Pb3GeO6 (R-3) by r²SCAN -> lowest optical phonon at the zone centre (negative if imaginary) 74.97 cm⁻¹, mean electronic relative permittivity 7.451, long-wavelength refractive index (mean over directions) 2.730
beta-Sn by PBEsol -> resistivity times mean free path, ρλ (in the basal plane) 7.893 10⁻¹⁶ Ω m², resistivity times mean free path, ρλ (along c) 9.493 10⁻¹⁶ Ω m²